Simulation summary

Calculations on the reaction Ru(chd)(CO)3 → C9H7O3Ru* + H* (by C-H scission; Ru(chd)(CO)3 = tricarbonyl(1,3-cyclohexadiene)ruthenium) at a full inhibitor layer of butanethiol (bound by BuSH → C4H9S* + ½ H2; 5.7 per nm²) on bare Ru(0001) (1.57 nm² cell) with rev-vdW-DF2//r²SCAN+rVV10 (remark: not checked against measurements; from a constrained structure, not a true saddle) yield a transition-state energy (relative to the separated reactants) of 5.66 eV, an activation barrier (from the adsorbed state) of 6.05 eV and a shift of the transition-state energy by the inhibitor (inhibited less uninhibited surface, each at its best site) of 8.06 eV.
Calculations on the reaction Al-O + CH3OH → Al-OCH3 + H-O of one molecule with one Al-O bond in glassy Al₂O₃ (reaction at one typical 1.81 Å bond, where the attacked Al has 4 O ligands and the departing O binds 4 Al at 105°, 106° and 109° to that bond) with r²SCAN on r²SCAN+rVV10 geometries (remark: barely checked against measurements; a learned potential made the glass; other bonds change too; probably about 0.2 eV too low, to judge by coupled cluster on molecules; the search is unsure in glasses with a metal; includes a lasting rearrangement of the glass; a higher saddle may lie on the way) yield a transition-state energy (relative to the free gas and the empty glass) of 5.61 eV.
With rev-vdW-DF2//r²SCAN+rVV10, we obtain for the reaction N-H* + HfCl4 → N-HfCl3* + HCl at a full inhibitor layer of HCOOH (bound by HCOOH + NH2* → CHO2* + NH3; 4.3 per nm²), less one molecule per cell, on a-Si₃N₄ with 4.3 NH₂/nm² and 4.3 NH/nm² (slab cell with a surface area of 1.16 nm²) (remark: not checked against measurements; its edge-sharing tetrahedra may be unusually reactive; one patch of a glass that a learned potential made; the slab has a lower form) a transition-state energy (relative to the separated reactants) of 0.19 eV, an activation barrier (from the adsorbed state) of 1.47 eV, a shift of the transition-state energy by the inhibitor (inhibited less uninhibited surface, each at its best site) of 1.26 eV, a reaction energy (from the separated reactants to the adsorbed products) of 0.01 eV and a reaction energy (from the separated reactants to the separated products) of 0.46 eV.
With rev-vdW-DF2//r²SCAN+rVV10, we obtain for the reaction [C8H17S]* + MoCl5 → Cl* + [C8H17S]MoCl4* at a full inhibitor layer of 1-octanethiol (bound by OctSH → C8H17S* + ½ H2; 5.9 per nm²), less one molecule per cell, on clean Mo(110) (slab cell with a surface area of 1.54 nm²) (remark: not checked against measurements; the reference layer relaxed to a lower form; the top may be a constrained point on the way into the layer) a transition-state energy (relative to the separated reactants) of -0.04 eV.
Calculations on the reaction Si-C + H2O → Si-OH + H-C of one molecule with one Si-C bond in amorphous organosilica (SiCOH) with a quarter of its siloxane linkages replaced by Si-CH₂-Si (represented by Si₃₂C₁₆O₄₈H₃₂) (a single 1.86 Å bond, picked for its low TS energy, between the attacked Si (bound to 3 O, 1 C) and the leaving C (bound to 2 H, 2 Si, angles to the bond 110°, 110°, 112°)) with PBE0-D3(BJ) on r²SCAN+rVV10 geometries (remark: barely checked against measurements; the glass is a bond-switching model; probably about 0.2 eV too low, to judge by coupled cluster on molecules) yield a transition-state energy (relative to the free gas and the empty glass) of 1.59 eV and an activation barrier (from the molecule's lowest state beside the bond) of 2.10 eV.
With r²SCAN+rVV10, we obtain for the reaction HfCp(NMe2)3 → C11H22HfN3* + H* (by C-H scission; HfCp(NMe2)3 = (cyclopentadienyl)tris(dimethylamido)hafnium) at a full inhibitor layer of isopropanol (bound by iPrOH → C3H7O* + ½ H2; 4.0 per nm²), less one molecule per cell, on clean W(110) (slab cell with a surface area of 1.48 nm²) (remark: not checked against measurements; an unconfirmed saddle) a transition-state energy (relative to the separated reactants) of 0.24 eV, an activation barrier (from the adsorbed state) of 1.00 eV and a shift of the transition-state energy by the inhibitor (inhibited less uninhibited surface, each at its best site) of 3.45 eV.
Calculations on the reaction Ru(EtCp)2 → C14H17Ru* + H* (by C-H scission; Ru(EtCp)2 = bis(ethylcyclopentadienyl)ruthenium) at a full inhibitor layer of trichloro(propyl)silane (bound by Si(nPr)Cl3 → SiC3H7Cl2* + Cl*; 2.0 per nm²) on clean Cu(111) (slab cell with a surface area of 1.48 nm²) with rev-vdW-DF2//r²SCAN+rVV10 (remark: not checked against measurements; an unconfirmed saddle; the inhibitors move aside, over an unknown barrier) yield a transition-state energy (relative to the separated reactants) of 0.72 eV, an activation barrier (from the adsorbed state) of 1.52 eV and a shift of the transition-state energy by the inhibitor (inhibited less uninhibited surface, each at its best site) of 0.38 eV.
Calculations on the reaction [C8H11O2Si]* + Ru(tmm)(CO)3 → [C8H11O2Si]Ru(tmm)(CO)2* + CO (Ru(tmm)(CO)3 = tricarbonyl(trimethylenemethane)ruthenium) at a full inhibitor layer of trimethoxy(phenyl)silane (bound by SiPh(OMe)3 + H* → SiC8H11O2* + CH4O; 2.1 per nm²), less one molecule per cell, on a-SiO₂ (4.1 OH/nm²) (slab cell with a surface area of 1.45 nm²) with ωB97M-V//r²SCAN+rVV10 (remark: not checked against measurements; an unconfirmed saddle; one patch of a glass that a learned potential made; the reference layer relaxed to a lower form; the slab has a lower form) yield a transition-state energy (relative to the separated reactants) of 1.48 eV and an activation barrier (from the adsorbed state) of 2.31 eV.
Calculations on the reaction O-H* + Ru(EtCp)2 → O-Ru(EtCp)* + EtCpH (Ru(EtCp)2 = bis(ethylcyclopentadienyl)ruthenium) at a full inhibitor layer of acetic acid (bound by AcOH + OH* → C2H3O2* + H2O; 4.1 per nm²), less one molecule per cell, on amorphous TiO2 with 4.1 OH per nm² (1.46 nm² cell) with rev-vdW-DF2//r²SCAN+rVV10 (remark: not checked against measurements; an unconfirmed saddle; one patch of a glass that a learned potential made) yield a transition-state energy (relative to the separated reactants) of 1.08 eV, an activation barrier (from the adsorbed state) of 2.08 eV and a shift of the transition-state energy by the inhibitor (inhibited less uninhibited surface, each at its best site) of 0.62 eV.
With optB88-vdW//r²SCAN+rVV10, we obtain for the reaction HfI4 → HfI3* + I* on hydroxylated ZrO₂(1̄11) in the monoclinic phase, with 4.5 bridging OH/nm² (slab cell with a surface area of 1.33 nm²) (remark: r2SCAN+rVV10 missed its lab check on barriers) a transition-state energy (relative to the separated reactants) of -2.56 eV.
Calculations on the reaction O-H* + HfCl4 → O-HfCl3* + HCl at a full inhibitor layer of 3-hexyne (bound by hexyne + H* → C6H11*; 2.5 per nm²) on a-HfO₂ (6.7 OH/nm²) (slab cell with a surface area of 1.19 nm²) with optB88-vdW//r²SCAN+rVV10 (remark: not checked against measurements; includes a rearrangement of the surface; one patch of a glass that a learned potential made) yield a transition-state energy (relative to the separated reactants) of -0.31 eV, an activation barrier (from the adsorbed state) of 1.09 eV, a shift of the transition-state energy by the inhibitor (inhibited less uninhibited surface, each at its best site) of 1.18 eV, a reaction energy (from the separated reactants to the adsorbed products) of -0.48 eV and a reaction energy (from the separated reactants to the separated products) of -0.27 eV.
With rev-vdW-DF2//r²SCAN+rVV10, we obtain for the reaction Ru(C6H6)(chd) → Ru(chd)* + C6H6* (Ru(C6H6)(chd) = (benzene)(1,3-cyclohexadiene)ruthenium) at a full inhibitor layer of acetic acid (bound by AcOH → C2H3O2* + ½ H2; 5.6 per nm²) on clean TiN(100) (slab cell with a surface area of 1.78 nm²) (remark: not checked against measurements; from a constrained structure, not a true saddle) a transition-state energy (relative to the separated reactants) of 5.91 eV, an activation barrier (from the adsorbed state) of 6.34 eV and a shift of the transition-state energy by the inhibitor (inhibited less uninhibited surface, each at its best site) of 6.60 eV.